First-principles data

r2SCAN meta-GGA predicts that the (010) surface of CaCoO2 (Cmcm) has a surface formation energy of 0.96 J/m².
r2SCAN+rVV10 predicts that an AgBi3Te5(01-12) slab (P3m1) (remark: may be polar) has a surface formation energy of 0.47 J/m².
r2SCAN meta-GGA gives a MgZnSnO4(110) slab (P4322) a surface formation energy of 1.36 J/m².
r2SCAN+rVV10 predicts that a C2SO4F4(10-2) slab (P21/c) has a surface formation energy of 0.12 J/m².
r2SCAN meta-GGA predicts that a Fe3Co5(010) slab (Cmmm) has a surface formation energy of 2.54 J/m².
r2SCAN meta-GGA predicts that a Cr2GaC(10-11) slab (P63/mmc) has a surface formation energy of 2.00 J/m².
r2SCAN meta-GGA predicts that the (100) surface of Mg16InGa7P8N32 (Cm) has a surface formation energy of 1.56 J/m².
r2SCAN meta-GGA predicts that a L12 TiZn3(110) slab (Pm-3m) has a surface formation energy of 1.64 J/m².
r2SCAN+rVV10 gives a CuGeAsTe(001) slab (I212121) a surface formation energy of 0.63 J/m².
r2SCAN+rVV10 gives a 4H-SnS2(10-13) slab a surface formation energy of 0.49 J/m².
r2SCAN meta-GGA gives a Ca3ZnO(210) slab (Pm-3m) a surface formation energy of 0.84 J/m².
r2SCAN meta-GGA predicts that a spinel Lu2MnS4(310) slab has a surface formation energy of 0.80 J/m².
r2SCAN+rVV10 gives the (111) surface of NaSn2Se3 (C2/m) a surface formation energy of 0.38 J/m².
r2SCAN+U predicts that a Na2Mn(SO4)2(11-1) slab (C2/c) has a surface formation energy of 0.42 J/m².
r2SCAN meta-GGA predicts that a CaF2(011) slab (Pnma) has a surface formation energy of 0.66 J/m². Measurements on CaF2 (phase not stated) find a surface energy of 0.45 J/m² (78 K).
r2SCAN meta-GGA predicts that the (01-12) surface of NiAgSn2 (P-3m1) (no spin) has a surface formation energy of 0.99 J/m².